Computed values

When substitutional As on the S site (As_S) (site 3 of 3) in trigonal CdMgSSe [P3m1, #156] (site fraction 1/9) is calculated with DFT (r2SCAN), the total magnetic moment per cell is 1 μB and the largest atomic spin magnetic moment is 0.383 μB.
We ran DFT (PBEsol) on substitutional Cl on the Se site (Cl_Se) (site 2 of 2) in tetragonal Pb8S3Se4Te [P4/mmm, #123] (site fraction 1/8) (remark: doubtful) and found that its total magnetic moment per cell is 0.113 μB and its largest atomic spin magnetic moment is 0.015 μB.
We ran hybrid DFT (HSE06) on neutral interstitial H (H_i) in trigonal ScRbS2O8 [P-3, #147] (periodic cell with 36 atoms) and found that its total magnetic moment per cell is 1 μB.
When substitutional Ge on the N site (Ge_N) (5-fold site) in orthorhombic Li2CsH6N3 [Cmcm, #63] (site fraction 1/12) is calculated with TASK, the total magnetic moment per cell is 0.999 μB and the largest atomic spin magnetic moment is 0.398 μB.
When a neutral Li interstitial in VB2F8 [C2/m] (33-atom cell) is calculated with rVV10, the total magnetic moment per cell is 10 μB and the largest atomic spin magnetic moment is 2.653 μB.
When substitutional Sn on the Sb site (Sn_Sb) (next to 3 Al and 1 Ga) in monoclinic Al5Ga3As6Sb2 [Cm, #8] (site fraction 1/6) is calculated with GAM (remark: doubtful: the moment doesn't fit the electron count, so bands are partly filled on this k-mesh), the total magnetic moment per cell is 0.555 μB and the largest atomic spin magnetic moment is 0.073 μB.
When a neutral missing Li atom (v_Li) in rhombohedral FeLiO3 [R-3, #148] (periodic cell with 40 atoms) is calculated with TASK, the total magnetic moment per cell is 1 μB and the largest atomic spin magnetic moment is 2.706 μB.
When substitutional P on the S site (P_S) in monoclinic Na2HSI [P21/m, #11] (site fraction 1/8) is calculated with DFT (PBEsol), the total magnetic moment per cell is 1 μB.
We ran DD-r2SCANH on a neutral N vacancy (next to 3 Al and 1 Ga) in GaAl6BN8 [F-43m] (32-atom cell) (remark: doubtful: the run may have ended in a false, metastable or unconverged electronic or spin state) and found that its total magnetic moment per cell is 0.500 μB and its largest atomic spin magnetic moment is 0.045 μB.
When substitutional F on the O site (F_O) (6-fold site) in monoclinic lanthana [C2/m, #12] (-1% biaxial strain in the (11-20) plane, 1/18 doping) is calculated with rSCAN (remark: doubtful), the total magnetic moment per cell is 0.001 μB and the largest atomic spin magnetic moment is 0.000 μB.
We ran DFT (PBEsol) on Cr substituting for Cu in stannite Cu2CdSiTe4 [I-42m] (1 in 8) and found that its total magnetic moment per cell is 4.932 μB and its largest atomic spin magnetic moment is 3.853 μB.
When a neutral missing Fe atom (v_Fe) (4-fold site) in rhombohedral Fe2Cr3MgO8 [R3m, #160] (periodic cell with 28 atoms) is calculated with hybrid DFT (HSE06) (remark: doubtful: the run may have ended in a false, metastable or unconverged electronic or spin state), the total magnetic moment per cell is 20 μB.
When Cl substituting for O in CuRh2O4 [I41/amd] (1 in 16) is calculated with HISS, the total magnetic moment per cell is 3 μB and the largest atomic spin magnetic moment is 0.810 μB.
When substitutional Cr on the In site (Cr_In) (site 1 of 2) in ε-indium monoselenide [P-6m2, #187] (6.25% Cr substitution) is calculated with rVV10, the total magnetic moment per cell is 3 μB and the largest atomic spin magnetic moment is 2.923 μB.
We ran DFT (PBEsol) on substitutional Mg on the Ni site (Mg_Ni) in tetragonal nickel tantalate [P42/mnm, #136] (site fraction 1/4) and found that its total magnetic moment per cell is 6 μB and its largest atomic spin magnetic moment is 1.561 μB.
We ran B3PW91 on substitutional Zn on the In site (Zn_In) in trigonal Al4GaInP6 [P3m1, #156] (site fraction 1/4) (remark: doubtful) and found that its total magnetic moment per cell is 0.000 μB and its largest atomic spin magnetic moment is 0.000 μB.
We ran r2SCAN+rVV10 on substitutional Ti on the Lu site (Ti_Lu) in scheelite-type lutetium orthovanadate (site fraction 1/4) and found that its total magnetic moment per cell is 1 μB and its largest atomic spin magnetic moment is 0.713 μB.
We ran BEEF-vdW on substitutional Ta on the vanadium site (Ta_V) in orthorhombic V2CaO5 [Pmmn, #59] (site fraction 1/8) (remark: doubtful: the moment doesn't fit the electron count, so bands are partly filled on this k-mesh) and found that its total magnetic moment per cell is 1.148 μB and its largest atomic spin magnetic moment is 1.207 μB.
When substitutional Sn on the Se site (Sn_Se) in zinc-blende mercuric selenide (12.5% Sn substitution) is calculated with r2SCAN+D3(BJ) (remark: doubtful), the total magnetic moment per cell is 0.312 μB and the largest atomic spin magnetic moment is 0.060 μB.
When Se substituting for Cl in MgO8Cl2 [P21/c] (1 in 8) is calculated with DFT (r2SCAN), the total magnetic moment per cell is 1 μB and the largest atomic spin magnetic moment is 0.641 μB.
We ran DFT (LDA) on substitutional Ni on the Zn site (Ni_Zn) in chalcopyrite zinc silicon phosphide [I-42d, #122] (site fraction 1/8) (remark: doubtful: the moment doesn't fit the electron count, so bands are partly filled on this k-mesh) and found that its total magnetic moment per cell is 1.33 μB and its largest atomic spin magnetic moment is 0.533 μB.
We ran vdW-DF-cx on substitutional O on the F site (O_F) in orthorhombic K3H2F [Immm, #71] (site fraction 1/5) and found that its total magnetic moment per cell is 0.997 μB and its largest atomic spin magnetic moment is 0.617 μB.
When Cl substituting for S (site 1 of 4) in YInGeS4 [P21] (1 in 16) is calculated with TASK, the total magnetic moment per cell is 1 μB and the largest atomic spin magnetic moment is 0.220 μB.
We ran DFT (r2SCAN) on Mn substituting for Cd in chalcopyrite CdGeAs2 [I-42d] (1 in 8) and found that its total magnetic moment per cell is 5.001 μB and its largest atomic spin magnetic moment is 4.281 μB.
We ran DFT (PBEsol) on substitutional Ta on the Cu site (Ta_Cu) in wurtz-stannite copper zinc silicon sulfide (12.5% Ta substitution) (remark: doubtful: the moment doesn't fit the electron count, so bands are partly filled on this k-mesh) and found that its total magnetic moment per cell is 1.767 μB and its largest atomic spin magnetic moment is 0.599 μB.
We ran DFT (r2SCAN) on substitutional Zr on the Mg site (Zr_Mg) in cubic magnesium germanide (site fraction 1/16) (remark: doubtful: the moment doesn't fit the electron count, so bands are partly filled on this k-mesh) and found that its total magnetic moment per cell is 1.63 μB and its largest atomic spin magnetic moment is 0.598 μB.
We ran DFT (PBEsol) on P substituting for O in BaIn2O4 [I41/amd] (1 in 16) and found that its total magnetic moment per cell is 0.998 μB and its largest atomic spin magnetic moment is 0.288 μB.
We ran MS0 on Na substituting for Y in A-type Y2O3 [P-3m1] (1 in 18) and found that its total magnetic moment per cell is 1.972 μB and its largest atomic spin magnetic moment is 0.124 μB.
When Ni substituting for Ga in GaS [R-3m] (1 in 14) is calculated with DFT (LDA), the total magnetic moment per cell is 0.984 μB and the largest atomic spin magnetic moment is 0.566 μB.
We ran MS0 on the neutral H self-interstitial (H_i) in orthorhombic caesium octahydrotriborate [Cmcm, #63] (periodic cell with 72 atoms) and found that its total magnetic moment per cell is 1 μB and its largest atomic spin magnetic moment is 0.129 μB.
We ran DFT (r2SCAN) on substitutional Ag on the Al site (Ag_Al) in cubic aluminum nitride [Fm-3m, #225] (site fraction 1/27) and found that its total magnetic moment per cell is 2 μB and its largest atomic spin magnetic moment is 0.662 μB.
When a neutral In vacancy in ZnInNO [Pca21] (32-atom cell) is calculated with DFT (LDA), the total magnetic moment per cell is 3 μB and the largest atomic spin magnetic moment is 0.794 μB.